Computed values

Formula, Symmetry, System, Method, Remark, Result
gas-phase conversion of RuCl4 to Ru(SiHCl2)Cl3 via silylation by SiH2Cl2 with release of HCl, -, -, transition-state theory with Eckart tunneling on PBE0-D3(BJ)//ωB97X-D3(BJ), "not checked against measurements; a ground state's spin is unsure; part of the path wasn't followed, so the barrier may be higher; needs a change of spin, so may be far slower; a path in another spin may be far faster", "log10 of the rate constant in cm³ molecule⁻¹ s⁻¹ (100 °C, singlet path, high-pressure limit) -24.7; log10 of the rate constant in cm³ molecule⁻¹ s⁻¹ (200 °C, singlet path, high-pressure limit) -22.5; log10 of the rate constant in cm³ molecule⁻¹ s⁻¹ (300 °C, singlet path, high-pressure limit) -21.1; log10 of the rate constant in cm³ molecule⁻¹ s⁻¹ (400 °C, singlet path, high-pressure limit) -20.0"
the reaction HCl* → Cl* + H* on Ni-terminated δ-Ni2Si(100) (axes b < a < c) precovered with 5.7 Cl per nm², -, 1.05 nm² cell, rev-vdW-DF2, this method missed its lab check on clean surfaces' barriers; any barrier to entering the layer is left out, energy of the transition state relative to the gas-phase reactant -0.40 eV
Ga dangling bond (backed by two As and one O) with added NH2 near the interface of Al2O3 on cation-terminated In0.5Ga0.5As(001), -, "bottom cation-terminated (001) In0.5Ga0.5As/Al2O3 interface #2, site 0.3 Å into In0.5Ga0.5As", DFT-r2SCAN, "one site in one model; the site was built around H, so may be tight; a lower structure may be missing; the passivant also bonds to other atoms; not checked against measurements", "passivation reaction energy (negative if exothermic) exchanging atoms with N2 molecules and H2 molecules (Fermi level at mid-gap of In0.5Ga0.5As) -1.17 eV; passivation reaction energy (negative if exothermic) from NH3, releasing 1/2 H2 (Fermi level at mid-gap of In0.5Ga0.5As) -0.18 eV"
surface reaction TiBr4(a) → TiBr3(a) + Br(a) on the Al termination of Al3Ti(110) in the presence of 17.1 preadsorbed Al atoms per nm², -, cell cross-section 1.4 nm^2, harmonic transition-state theory on r2SCAN+rVV10//rev-vdW-DF2, "the same calculation in rev-vdW-DF2 missed its lab check on clean surfaces' barriers; DFT didn't follow the whole path; may be too fast, as any rise to the separated fragments isn't counted", log10 of the forward rate constant in s⁻¹ (200 °C) 11.6; log10 of the forward rate constant in s⁻¹ (300 °C) 11.8; log10 of the forward rate constant in s⁻¹ (400 °C) 11.8; log10 of the reaction probability per collision from the gas (300 °C) 0.0
Q³ α-cristobalite SiO2(101) surface (4.9 SiOH nm⁻²), -, "band of the antisymmetric C-H stretch of CH3 bonded to Al (8 modes per cell) at the reacting site after the step O-SiMe3* + Al2Me6 → O-Al2Me5* + SiMe4 (earlier: SiMe3(NMe2) binds at O-H and loses NMe2 as HNMe2), supercell cross-section 1.6 nm²", r2SCAN+rVV10, such values missed their lab check in r2SCAN+rVV10; the product may have lower forms, harmonic wavenumber of the band's lowest mode 3063 cm-1; harmonic wavenumber of the band's highest mode 3090 cm-1; harmonic wavenumber (as seen by a field normal to the surface) 3080 cm-1; harmonic wavenumber (as seen by a field parallel to the surface) 3070 cm-1
near-interface Si-O bond in HfO2/SiO2 on Si(110), -, "1.0 Å into the amorphous SiO2 from interface 1, the upper (110) face of Si against SiO2, total charge 0, reaction: among the atoms of Si-O + HF, a step that breaks O-H and F-H and forms O-H, Si-F, O-Hf and Si-F", RPBE + transition-state theory with a kT/h prefactor, one path at one site in one model; a more direct path may be much lower; not checked against measurements, log10 of the zero-point-corrected forward rate per second (at 125 °C) 2.6; log10 of the zero-point-corrected forward rate per second (at 400 °C) 7.0; log10 of the zero-point-corrected reverse rate per second (at 125 °C) 9.3; log10 of the zero-point-corrected reverse rate per second (at 400 °C) 11.0
Re, P63/mmc, "Fe migration by the vacancy mechanism, on Re's site, paired with a vacancy of Re", RPBE on r2SCAN geometries, -, magnetic moment of Fe (at the transition state) 1.20 μB
monoclinic hafnium oxide, -, "defect pair of substitutional tin on the hafnium site and substitutional strontium on the hafnium site, charge -1, spin 1/2, about C1 symmetry, nucleus: O with 3 Hf at 2.05 to 2.12 Å, 2.71 Å from the atom with the most spin", DFT-HSE06, this charge is never the stable one, isotropic ¹⁷O hyperfine coupling a -4.78 MHz; axial ¹⁷O hyperfine coupling b (A∥ = a + 2b) -3.71 MHz; quadrupole coupling eQVzz/h of ¹⁷O -0.71 MHz; field-gradient asymmetry η 0.88; net spin on the atom (in its Voronoi cell) 0.020 electrons; net s spin on the atom (in its PAW sphere) 0.001 electrons
gaseous Mo(C2H5)I3, -, -, PW6B95-D3(BJ)//ωB97X-D3(BJ), "the singlet is spin-contaminated, so the true gap may be twice this", energy of the singlet relative to the triplet 30.8 kJ/mol
gas-phase ion-pair formation e⁻ + CoCp(CO)(CNMe) → CoCp(CO)⁺ + CNMe⁻ (as loosely held pieces) + e⁻, -, CNMe: methyl isocyanide, PBE0-D3(BJ)//ωB97X-D3(BJ), not checked against measurements; the double hybrid and the other functionals disagree; a ground state's spin is unsure, thermochemical threshold energy at 0 K 8.94 eV
cubic yttrium oxide, -, "substitutional zinc on the yttrium site, charge +1, spin 1, on the Y site with 6 O at a mean 2.28 Å, about C2 symmetry, nucleus: Y with 6 O at 2.21 to 2.34 Å, 2.34 Å from the atom with the most spin, mean of 2 alike", PBEsol on HSE06 geometries, "a lower, rearranged state exists", net spin on the atom (in its Voronoi cell) -0.006 electrons
rutile TiO2, P42/mnm, "Ru on Ti's site, net spin 3 μB at charge +1 and 2 μB at charge 0, in a metastable form at charge +1", DD-r2SCAN, depends on the cell's size; such values missed their lab check, emission width at 0 K (electron capture at charge +1) 0.51 eV
a 4-atom Mg cluster on monolayer MoTe2, -, "lowest form found, unreacted with the surface", DFT-PBEsol, the same calculation in r2SCAN+rVV10 missed its lab check, binding energy per atom against isolated adatoms (positive if bound) 0.40 eV; energy per atom relative to the bulk metal 0.93 eV; binding energy per atom against free atoms (positive if bound) 0.78 eV; energy to split into adsorbed clusters of 2 and 2 atoms 0.83 eV
MgO (magnesium oxide), No. 225, "oxygen self-interstitial, total magnetic moment 0 μB for q = 0 and 1 μB for q = -1", DFT-HSE06, "one charge is never the lowest (negative U); such barriers missed their lab check, and real ones can be far lower", classical capture barrier from the configuration-coordinate curves (hole capture at charge -1) 0.76 eV
cubic gallium arsenide, -, "defect pair of substitutional beryllium on the gallium site and an arsenic vacancy defect, charge 0, Cs symmetry, local vibrational mode: the highest of 3", HSE06 at r2SCAN's lattice, -, "harmonic wavenumber (64-site cell, one k-point) 575 cm-1"
amorphous oxide of In and Zn in the atomic ratio 2:1, -, "Zn atom (with a share of the trapped electrons; neighbours O at 1.97, 2.07 and 2.14 Å; nearest metal In at 2.60 Å; 1.72 Å from the defect) at an O vacancy (charge 0; the missing O was bonded to 1 In and 2 Zn; nearest metals Zn at 1.7 Å, In at 1.8 Å, Zn at 2.4 Å, In at 3.5 Å and In at 3.5 Å)", HSE06 ΔSCF on r2SCAN geometries, not checked against measurements; a learned potential made the glass; includes a lasting rearrangement of the glass, core-level Zn 2p binding-energy shift (relative to its element's mean in the defect-free film) 0.25 eV